Computed values

CaMn2As2 (I4/mmm), transition: Néel; r²SCAN linear response; Curie-Weiss temperature from linear response -2844 K
Ac$_2$CoCrO$_6$ (R$\bar{3}$), transition: Curie; r²SCAN linear response; Curie-Weiss temperature from linear response 174 K; width of the magnon spectrum calculated by linear response 39 meV; spin-wave stiffness D from linear response 201 meV Å²
NiMn$_2$Se$_3$ (P6$_3$/mcm); r²SCAN linear response; Curie-Weiss temperature from linear response -781 K
Mn4CrS5 (C2221), transition: Néel; r²SCAN linear response; Curie-Weiss temperature from linear response -905 K
L21 Rh$_2$MnPb, transition: Curie; PBE linear response; Curie-Weiss temperature from linear response 458 K; width of the magnon spectrum calculated by linear response 57 meV; spin-wave stiffness D from linear response 289 meV Å² [expt.: Curie-Weiss temperature = 348 K (L2_1)]
CoFe$_3$O$_6$ (R32), transition: Néel; r²SCAN linear response; Curie-Weiss temperature from linear response -1160 K
B2 FeCo, transition: Curie; PBE linear response; Curie-Weiss temperature from linear response 2013 K
CsFeO$_2$ (P6$_3$mc), transition: Curie; r²SCAN linear response; Curie-Weiss temperature from linear response -1585 K; width of the magnon spectrum calculated by linear response 191 meV
Cs$_2$CrTiCl$_6$ (C2/m), transition: Néel; r²SCAN linear response; Curie-Weiss temperature from linear response -261 K; width of the magnon spectrum calculated by linear response 119 meV
NiTh2N3 (Immm); r²SCAN linear response; Curie-Weiss temperature from linear response 72 K
Li2ZrV2O5 (C2/m), transition: Néel; r²SCAN linear response; Curie-Weiss temperature from linear response -1100 K
LiRuO$_3$ (R32), transition: Néel; PBE linear response; Curie-Weiss temperature from linear response -620 K; width of the magnon spectrum calculated by linear response 306 meV; magnon velocity from linear response 95.1 km s⁻¹
MgV$_4$O$_5$ (P3m1), transition: Néel; r²SCAN linear response; Curie-Weiss temperature from linear response -1733 K
MnCo$_2$PdN (P4/mmm), transition: Curie; r²SCAN linear response; Curie-Weiss temperature from linear response 944 K; width of the magnon spectrum calculated by linear response 517 meV; spin-wave stiffness D from linear response 273 meV Å²
La$_3$Mn$_2$As$_2$F$_7$ (Imm2), transition: Néel; r²SCAN linear response; Curie-Weiss temperature from linear response -1937 K; width of the magnon spectrum calculated by linear response 106 meV
KMn$_4$AsS$_3$ (Amm2), transition: Néel; PBE+U linear response; Curie-Weiss temperature from linear response -1802 K; width of the magnon spectrum calculated by linear response 121 meV; magnon velocity from linear response 33.7 km s⁻¹